Calculated properties

Be2ZnN2 (No. 139)
functional: r2SCAN
density: 3.68 g/cc
decomposition energy ΔE_d (compound minus competing phases): 26 meV atom⁻¹
cohesive energy (E_coh): 4.53 eV atom⁻¹

HgNi2Sc2 (No. 65)
functional: r2SCAN
shear elastic modulus: 36 GPa
elastic modulus (E): 96 GPa

AgCaSeF (No. 129)
functional: HSE06
calculated band gap: 2.05 eV

Ba2SnOS3 (Ama2)
functional: G₀W₀@r2SCAN
calculated difference between the direct and fundamental G0W0 band gaps without excitonic effects: 0.02 eV

cesium silver bismuth chloride double perovskite
functional: PBE
magnetic moment: 0.00 Bohr magnetons per atom

barium metatantalate (No. 12)
functional: r2SCAN
magnetic moment: 0.00 Bohr magnetons per atom

OsTa (No. 62)
functional: PBE
formation enthalpy: -0.19 eV atom⁻¹

Mn3Sb2 (No. 115)
functional: r2SCAN+rVV10
average volume per atom: 25.2 Å3/atom